{"formula": "NiSrBaF6", "sg": "P-31c, #163", "xc": "r2SCAN+U", "net magnetic moment [μB per atom]": 0.22}
{"formula": "B2 HgLa", "xc": "r2SCAN", "net magnetic moment [μB per atom]": 0.19}
{"formula": "CrPSe4", "sg": "P-1, #2", "xc": "r2SCAN+rVV10", "net magnetic moment [μB per atom]": 0.00}
{"formula": "UInKCl6", "sg": "P-31c, #163", "xc": "r2SCAN+U", "net magnetic moment [μB per atom]": 0.22}
{"formula": "Bi2Ni2CoS2", "sg": "C2/m, #12", "xc": "r2SCAN", "net magnetic moment [μB per atom]": 0.00}
{"formula": "VZrO4", "sg": "C2/m, #12", "xc": "r2SCAN+U", "net magnetic moment [μB per atom]": 0.00}
{"formula": "Hf2MnGa6", "sg": "C2/m", "xc": "r2SCAN", "net magnetic moment [μB per atom]": 0.33}
{"formula": "Ba2CrO4", "sg": "P21/c", "xc": "r2SCAN+U", "net magnetic moment [μB per atom]": 0.00}
{"formula": "C12H8Br2MnN4", "sg": "Pnnm, #58", "xc": "r2SCAN+rVV10", "net magnetic moment [μB per atom]": 0.00}
{"formula": "Np2H2I3Cl", "sg": "P3m1, #156", "xc": "r2SCAN+rVV10", "net magnetic moment [μB per atom]": 1.00}
{"formula": "C9H9N3O6RbS2V", "sg": "P-1", "xc": "r2SCAN+rVV10", "net magnetic moment [μB per atom]": 0.00}
{"formula": "RhNa6F12", "sg": "P-1, #2", "xc": "r2SCAN", "net magnetic moment [μB per atom]": 0.16}
{"formula": "RuCo2Sr3O9", "sg": "P1, #1", "xc": "r2SCAN+U", "net magnetic moment [μB per atom]": 0.13}
{"formula": "Pu3LiK4O12", "sg": "P1, #1", "xc": "r2SCAN+U", "net magnetic moment [μB per atom]": 0.25}
{"formula": "ReKCsF6", "sg": "P-31c, #163", "xc": "r2SCAN", "net magnetic moment [μB per atom]": 0.33}
{"formula": "RuCu2Ba2O6", "sg": "C2/m, #12", "xc": "r2SCAN", "net magnetic moment [μB per atom]": 0.00}
{"formula": "AlRhVTi", "sg": "F-43m, #216", "xc": "r2SCAN", "net magnetic moment [μB per atom]": 0.75}
{"formula": "Tl4Rb3Cl8", "sg": "C2/m, #12", "xc": "r2SCAN+rVV10", "net magnetic moment [μB per atom]": 0.00}
{"formula": "Na3U2TaN6", "sg": "C2/m", "xc": "r2SCAN", "net magnetic moment [μB per atom]": 0.00}
{"formula": "FeCoPt2", "sg": "P4/mmm", "xc": "r2SCAN", "net magnetic moment [μB per atom]": 1.49}
{"formula": "Sc3TaFe8", "sg": "P3m1", "xc": "r2SCAN", "net magnetic moment [μB per atom]": 1.19}
{"formula": "Ta4FeNiO12", "sg": "Cmmm, #65", "xc": "r2SCAN+U", "net magnetic moment [μB per atom]": 0.00}
{"formula": "NiPtAu2", "sg": "R3m", "xc": "r2SCAN", "net magnetic moment [μB per atom]": 0.00}
{"formula": "Sc4IrZn3", "sg": "P4/mmm", "xc": "r2SCAN", "net magnetic moment [μB per atom]": 0.01}
{"formula": "YSc", "sg": "Cm", "xc": "r2SCAN", "net magnetic moment [μB per atom]": 0.00}
{"formula": "GaPd2Ca6", "sg": "Immm, #71", "xc": "r2SCAN", "net magnetic moment [μB per atom]": 0.08}
{"formula": "VCoFrF6", "sg": "C2/m, #12", "xc": "r2SCAN+U", "net magnetic moment [μB per atom]": 0.11}
{"formula": "MnCuTlTe2Se", "sg": "P2_1/m, #11", "xc": "r2SCAN+rVV10", "net magnetic moment [μB per atom]": 0.56}
{"formula": "Ga3RuCo2", "sg": "P4/mmm, #123", "xc": "r2SCAN", "net magnetic moment [μB per atom]": 0.00}
{"formula": "NbMnNiPt", "sg": "Pmmm", "xc": "r2SCAN", "net magnetic moment [μB per atom]": 0.47}
{"formula": "Zn3Fe9P8O32", "sg": "P-1, #2", "xc": "r2SCAN+U", "net magnetic moment [μB per atom]": 0.08}
{"formula": "Pb3YbCa2Li3", "sg": "P-6m2, #187", "xc": "r2SCAN", "net magnetic moment [μB per atom]": 0.00}